Simulation summary

Compound & Symmetry & Theory & Result \\
\hline
PdSb$_2$S$_4$ & P2$_1$/c & r²SCAN+rVV10 & mean Bader basin volume (Pd) 19.0 Å³; mean Bader basin volume (Sb) 23.1 Å³; mean Bader basin volume (S) 24.3 Å³ \\
KCe2Te4Se2 & C2/m & HSE06 & sizes of the largest moments within atomic spheres (Ce) 0.91 μB \\
TlSrUCl$_6$ & P-31c & r²SCAN+U & mean Bader charge (Tl) 0.80 e; mean Bader charge (Sr) 1.64 e; mean Bader charge (U) 2.14 e; mean Bader charge (Cl) -0.76 e \\
BaPbBr$_2$F$_2$ & P4mm & r²SCAN shifted to the HSE06 gap & refractive index at 589 nm (across c) 2.05; refractive index at 589 nm (along c) 1.98 \\
Ba2Au3In4Ge & P-4m2 & r2SCAN & field gradient Vzz (Ba) -3.30 ×10²¹ V/m²; field gradient's asymmetry (Ba) 0.84; quadrupole coupling size (Ba) 18.8 MHz; highest NQR line (Ba) 10.5 MHz; field gradient Vzz (Ge) -10.5 ×10²¹ V/m²; field gradient's asymmetry (Ge) 0.00 \\
Sr$_2$MgAsP & Cmc2$_1$ & r²SCAN+rVV10 & distance to the next valence band 0.04 eV \\
MgMnCu4In2 & P4/mmm & r2SCAN & plasma frequency 6.37 eV; rms Fermi velocity 9.71 ×10⁵ m/s; resistivity times mean free path 12.8 ×10⁻¹⁶ Ω m²; lowest plasma frequency 5.84 eV; highest plasma frequency 6.63 eV; resistivity times mean free path along best axis 11.9 ×10⁻¹⁶ Ω m² \\
CaMn2O6 & C2/m & r²SCAN+U & bulk modulus 117 GPa \\